Calculated properties

wurtzite AlN [P63mc], Hf on Al's site next to Sc on Al's site, charge 0, spin 1/2, about C1 symmetry, nucleus: N with 2 Al at 1.83 to 1.85 Å, 1 Hf at 2.02 Å and 1 Sc at 2.07 Å, 2.07 Å from the atom with the most spin
functional: r²SCAN on HSE06 geometries
remark: in a test radical the isotropic part was over 25% off the all-electron value
¹⁴N isotropic hyperfine coupling constant: 2.19 MHz
¹⁴N anisotropic hyperfine constant b (A∥ = a + 2b): 1.81 MHz

amorphous ternary oxide containing indium and gallium in a mole ratio of 1 to 5, Ga atom (neighbours O at 1.89, 1.94, 1.97 and 2.04 Å; H at 1.58 Å; nearest metal Ga at 2.96 Å; 1.58 Å from the defect) at interstitial H (charge -1; as H on metal; nearest metals Ga at 1.6 Å, Ga at 1.9 Å, Ga at 2.6 Å, Ga at 2.9 Å and Ga at 3.0 Å)
functional: HSE06 on r²SCAN geometries
remark: such values missed their lab check; a learned potential made the glass; usually not the lowest form at this charge
⁷¹Ga NMR quadrupolar coupling parameter C_Q: -22.8 MHz
electric field gradient asymmetry parameter: 0.70

β-Si3N4(0001) with 6.0 NH2 and 6.0 NH per nm², after 6.0 exchanges per nm² of NH2 for Cl, one impact of a neutral 50 eV Ar atom, incident along the normal, on a line that passes 0.08 Å from H 0.7 Å above the top and 0.49 Å from N 0.1 Å below the top, slab at 0 K, depths below the host's highest atom, negative above it
functional: r²SCAN molecular dynamics
remark: one trajectory, not a mean
E_kin of the slab at 27.2 fs: 11.28 eV
E_kin of the slab at 27.7 fs: 11.97 eV
E_kin of the slab at 59.5 fs: 11.48 eV
E_kin of the slab at 132.9 fs: 11.41 eV
E_kin of the slab at 194.6 fs: 7.93 eV
E_kin of the slab at 236 fs: 8.08 eV

tetragonal perovskite BaTiO3, Mn substituting for Ba
functional: DD-RSH-CAM
remark: the perfect host is probably unstable at 0 K
nearest-neighbour Mn–O distance, charge state +2: 1.84 Å
off-centre displacement of the Mn atom at charge +2: 1.31 Å
nearest-neighbour Mn–O distance, charge state +1: 1.88 Å
off-centre displacement of the Mn atom at charge +1: 1.37 Å
nearest-neighbour Mn–O distance, charge state 0: 2.13 Å
off-centre displacement of the Mn atom at charge 0: 0.91 Å

Si0.5Ge0.5(100)-(2×1):Cl with one Cl per dimer atom, Zn atom (in C2H5Zn; bonded to C, and to 2 Cl of the surface) of reacted ZnEt2 (split into C2H5ClZn (with Cl from the slab, on Cl) and C2H5 (on Ge)), adsorbed at an areal density of 0.82/nm²
functional: r²SCAN ΔSCF on r²SCAN+rVV10 geometries
remark: its lab check passed, but had no case like this; one random arrangement of the alloy; its calibration, in a metal, may not carry over; other products may be lower
Zn 2p3/2 BE (vs. E_vac of the adsorbate-free surface, one-point calibration to experiment): 1027.99 eV

saddle-point configuration for an inward F hop at the (Si,Ti)-terminated Ti5Si3(0001) surface, Γ_F = 4.2 nm⁻² (2 atoms per cell), only the most weakly bound adatom displaced, between the most stable site 0–2.15 Å deep and the most stable site 2.15–4.3 Å deep
functional: rev-vdW-DF2
F height above the topmost atoms of the clean surface: -2.44 Å
distance between F and the closest Ti atom: 1.99 Å
distance between F and its nearest F neighbour in the adsorbed layer: 3.48 Å
AIM atomic charge q_F: -0.86 e

uncovered (0001) face of ruthenium, band of the antisymmetric deformation of CH3 bonded to C (4 modes per cell) at the reacting site before the step ZnEt* → Zn* + Et* (earlier: ZnEt2 dissociates at its bond to Et), cell area 1.0 nm²
functional: r²SCAN+rVV10
remark: not checked against measurements
IR intensity per cell with the field normal to the surface: 2.1 km/mol

amorphous ternary oxide containing indium and zinc in a mole ratio of 1 to 1, O atom (bonded to 4 In; 2.61 Å from the defect) at interstitial H (charge +1; as a hydroxyl; nearest metals Zn at 2.5 Å, Zn at 2.6 Å, Zn at 2.6 Å, In at 2.6 Å and In at 2.8 Å)
functional: LAK on r²SCAN geometries
remark: such values missed their lab check; a learned potential made the glass
¹⁷O QCC (C_Q): 2.28 MHz

In-Ga-Zn oxide (amorphous, 3:2:1 metal atomic ratio), O atom (bonded to 2 Ga and 1 Zn; to 1 In, 2 Ga and 1 Zn without the defect; 1.68 Å from the defect) at interstitial H (charge +1; as a hydroxyl; nearest metals Ga at 2.4 Å, Ga at 2.6 Å, Ga at 2.6 Å, In at 2.6 Å and In at 2.9 Å)
functional: r2SCAN
remark: such values missed their lab check; a learned potential made the glass; the sign means little, as η is near 1
¹⁷O QCC (C_Q): -3.48 MHz
electric field gradient asymmetry parameter: 0.92

monoclinic HfO2 [P21/c], vacant O site next to In substituting for Hf, ground-state structure at each charge state q
functional: r2SCAN
remark: not checked against measurements
relaxation volume for q = -1, E_F at the VBM: 1.3 Å^3
Ω_rel for q = -1 with E_F at the conduction-band minimum: 0.4 Å^3
formation energy shift per percent of tensile biaxial (001) strain, q = -1, at E_F = E_V: -12 meV/%
strain coefficient of the formation energy for uniaxial stress along [100], tension positive, charge state q = -1, E_F = VBM: -15 meV/%

In-Ga-Zn oxide (amorphous, 1:4:1 metal atomic ratio), O atom (bonded to 3 Ga; 2.83 Å from the defect) at an O vacancy holding one H (charge -1; as H on metal; the missing O was bonded to 1 In and 2 Ga; nearest metals Ga at 1.8 Å, Ga at 2.0 Å, In at 2.5 Å, Zn at 3.3 Å and Ga at 3.4 Å)
functional: HSE06 on r²SCAN geometries
remark: such values missed their lab check; a learned potential made the glass; it may ionize in a larger cell; metals trap two of the electrons, and in HSE06 such forms are almost never as stable as charge +1
¹⁷O QCC (C_Q): 5.99 MHz

polar orthorhombic (Pca21) HfO2 with Si on 6.25% of the cation sites and Sn on 6.25% of the cation sites, stress-free, one quasi-random Hf28Si2Sn2O64 cell, single domain, axis 1 the long one and 3 along the polarization as counted from fluorite
functional: LDA
remark: not checked against measurements; the polar phase is strongly distorted
e33: -2.12 C/m²
e31: -1.91 C/m²
e32: -1.17 C/m²
e15: -0.30 C/m²
e24: 0.97 C/m²

gaseous SiCl3(acac), name: (acetylacetonato)trichlorosilane
functional: binary-encounter-Bethe (BEB) theory on G0W0 levels//ωB97X-D3(BJ)
remark: not checked against measurements
total electron ionization cross section at 12 eV: 0.817 Å²
total electron ionization cross section at 15 eV: 3.77 Å²
total electron ionization cross section at 20 eV: 9.92 Å²
total electron ionization cross section at 30 eV: 18.9 Å²
total electron ionization cross section at 50 eV: 26.5 Å²
total electron ionization cross section at 70 eV: 28.1 Å²

H-covered Si(110) (one H on each first-layer Si) after incorporating 2.4 HCl units per nm² of surface, recoil ejection of SiHCl2 from the surface, whole SiHCl2 group kicked along the outward surface normal, 1 Si–Si bond to the surface, group's Si atom 1.19 Å below the topmost atom, 1.25 nm² cell, 0 K
functional: r²SCAN+rVV10 on r²SCAN geometries
remark: the same calculation in r2SCAN missed its lab check on differences between elements' cohesive energies
energy cost of removing a neutral SiHCl2 group with both fragment and surface held rigid: 3.24 eV

polar orthorhombic (Pca21) HfO2 with Be on 3.12% of the cation sites and compensating vacancies on 1.56% of the O sites, clamped to the polar phase's (111) plane at +2% biaxial strain, in its own lowest orientation, one quasi-random Hf31BeO63 cell
functional: PBEsol
remark: not checked against measurements
relative energy with respect to the ferroelectric Pca2_1 film: 0.0 meV per formula unit

clean rutile SnO2(110) surface, etch step *Sn + *OH + HBr(g) → *Sn-Br + H2O(g) (HBr turning OH into H2O; once the site has reacted with 1 HBr), 1.29 nm² surface cell
functional: r²SCAN+rVV10
remark: not checked against measurements; sensitive to the slab's thickness
ΣE(isolated products) − ΣE(isolated reactants): 0.97 eV
ΔE on going from isolated reactants to isolated products at the preferred site among those tested: 0.11 eV
E(adsorbed products) − E(separated reactants): -1.25 eV

hydroxylated (0001) surface of α-Al2O3 at a bridging OH coverage of 15.3 nm⁻², band of the bend of OH bonded to two Al (mixed with the rock of CH3 bonded to Si; the 3rd highest in wavenumber of 3 such; 3 modes per cell) at the reacting site before the step O-SiMe3* + AlMe3 → O-AlMe2* + SiMe4 (earlier: SiMe3(NMe2) binds at O-H and loses NMe2 as HNMe2), cell area 1.4 nm²
functional: PBEsol
remark: not checked against measurements; rough, from few k-points
in-plane infrared intensity I_x + I_y per cell: 500 km/mol

polar orthorhombic (Pca21) ZrO2 with Y on 12.5% of the cation sites and compensating vacancies on 3.12% of the O sites, (111) film at 0% biaxial strain, one quasi-random Zr28Y4O62 cell
functional: PBEsol
remark: not checked against measurements; a more distorted form of the stress-free polar phase is lower
calculated bandgap energy (counting any defect levels): 3.45 eV

Al1 As1 [F-43m], substitutional S on the As site at the Al-core 30° Shockley partial, Burgers vector 1/6⟨112⟩, line along ⟨110⟩, glide plane (111), core structure: glide set, with its core atoms paired along the line, one defect per 16.1 Å of line
functional: HSE06 on r²SCAN geometries
remark: the same calculation in r2SCAN missed its lab check in Si; includes the potential of a charged line, which depends on the cell
defect–dislocation binding energy at E_F = E_V + 0.86 eV, positive for attraction: 0.54 eV
defect–dislocation binding energy at E_F = E_V + 1.83 eV, positive for attraction: 0.54 eV

interstitial Zn near the a-SiO2/a-InGaZnO4 interface (model 2), 0.7 Å into the amorphous SiO2 from interface 1, bonded to 4 O at charge +2, bonded to 4 O at charge 0, Fermi level at the VBM of amorphous InGaZnO4, against hcp Zn
functional: HSE06
remark: one site in one model; a hybrid's energy for a metal is a doubtful reference; not checked against measurements
defect formation energy in charge state +1: -2.14 eV

OsAl [Pm-3m], free-standing 1.47 nm diameter [100] nanowire, 38 atoms per repeat, as Al19Os19
functional: r2SCAN
remark: this method missed its lab check on elements' work functions; magnetic here, unlike the bulk, perhaps spuriously
work function Φ: 4.56 eV

hydroxyl-terminated hexagonal La2O3(0001) with a surface OH density of 10.0 nm⁻², Al atom (in AlCl; bonded to Cl, and to 3 O of the surface) of the adsorbed product of the step O-H* + O-AlMeCl* → (O)2AlCl* + CH4 (earlier: AlMe2Cl monomer binds at O-H and loses Me as CH4), adsorbed at an areal density of 0.83/nm²
functional: HSE06 ΔSCF on r²SCAN+rVV10 geometries
remark: its lab check passed, but had no case like this; one of several forms of this termination; the surface is metastable, as it has a lower form; its calibration, in a metal, may not carry over; the product may have lower forms; a little less sure, as it converged slowly
Al 2p3/2 BE (vs. E_vac of the adsorbate-free surface, one-point calibration to experiment): 76.62 eV

amorphous InGaZn4O7 with an amorphous HfO2 overlayer, Hf atom (bonded to 6 O at 1.98 to 2.15 Å; 2.5 Å from the defect's centre; 1.2 Å into the amorphous HfO2 from the interface) at an O vacancy with added H (charge +3; 1.0 Å into the amorphous HfO2 from the interface) in a stack
functional: HSE06 ΔSCF
remark: atoms' shifts narrowly missed their lab check; one small model of the interface; includes a wider rearrangement of the stack; atoms move off their sites; the passivant doesn't stay bonded at the defect; the frozen core made Hf's shifts 21% too large in test molecules
Hf 4f CLS vs. mean BE inside defect-free a-HfO2: 0.22 eV

the aqueous cleavage of the Si-C bond of Si(OH)F2-CH2SiH3 (a cluster model of SiC or SiCO) by H3PO4, 3 further explicit waters, etchant at 1 mol/L, associative path
functional: B3LYP-D4/C-PCM
remark: this method missed its lab check
increase in Gibbs energy at 25 °C across the pair of points setting the barrier in ωB97M-V: 168.1 kJ/mol